Simulation summary

formula & space group & system & method & remark & result \\
\hline
rubidium samarium selenide (RbSmSe$_2$) & R$\bar{3}$m & - & derived from HSE06 and from r2SCAN's bands with HSE06's correction to the gap (with spin-orbit coupling) & 4f levels left out & theoretical band gap with spin-orbit coupling 2.49 eV \\
HfPI & Pmmn & - & derived from a calculation of effective masses (r2SCAN on HSE06+D3's structure, without spin-orbit coupling) & - & mean hole mass within the layers in r2SCAN 0.17 mₑ \\
BaTaNbO6 & Pc & - & r2SCAN & - & electronic permittivity 4.68; lowest optical vibration at Γ 54 cm⁻¹; highest vibration at Γ, with the longitudinal shift 845 cm⁻¹; mean frequency of the polar vibrations 136 cm⁻¹ \\
SrS$_3$O$_{10}$ & P1 & - & r2SCAN, of the electrons alone, at long wavelengths & - & birefringence 0.079; refractive index 1.525 \\
BiSn2Te2 & R3m & compare: mixture & RPBE against the same mixture & - & energy in RPBE above the mixture of its competing phases 167 meV per atom \\
Y$_2$CaH$_4$O$_2$ & Imm2 & - & r2SCAN & - & electron mass in the lightest direction 1.09 mₑ; electron mass in the heaviest direction 4.49 mₑ; density-of-states mass of the electrons 4.84 mₑ; electrons' distance to the next band at their edge 1.59 eV; electrons' least distance to the next band, among the states near their edge 0.48 eV; hole mass in the lightest direction 0.69 mₑ \\
calcium holmium nickel boride (CaHo$_3$Ni$_4$B$_{16}$) & Pm & - & r2SCAN & 4f moments left out & magnetic moment 0.00 μB/atom \\
barium gallium hydride (BaGaH$_5$) & P6$_3$/m & - & r2SCAN & - & formation energy -0.33 eV/atom \\
fergusonite lanthanum niobate & C2/c & - & DD-r2SCANH with spin-orbit coupling & - & excess of the least direct gap over the band gap by DD-r2SCANH 0.15 eV \\
Ho3Mg2P4 & R-3m & - & r2SCAN & - & formation energy -1.47 eV/atom \\
SrZnC$_2$N$_4$ & Cmc2$_1$ & - & r2SCAN & - & volume 14.3 Å³/atom \\
bismuth aluminum chloride (BiAlCl$_6$) & P$\bar{3}$1c & - & HSE06 & - & theoretical band gap 4.56 eV \\